Calculated properties

oxygen on Ru(0001), after 10 L of O2 at 400 K was studied in kinetic Monte Carlo on BEEF-vdW (Quantum ESPRESSO), where its O coverage equals 0.64 ML. Within kinetic Monte Carlo on PET-MAD (a learned potential), chemisorbed O on 1 ML Ru/Pt(111) after dosing 10 L of O2 at 450 K is found to have an O coverage of 0.73 ML.